Compound & Space group & Functional & Enthalpy of formation [eV per atom] \\
\hline
As7 Ga2 In2 Sc3 & I4mm & r2SCAN & -0.67 \\